First-principles data

According to r2SCAN, the (001) surface of BaHo3Ir3 (space group P4/nmm) has a surface energy of 0.3 J/m².

At the r2SCAN level, Pb5Sn2Te8 (space group P-3m1) shows a volume of 34 Å³ per atom.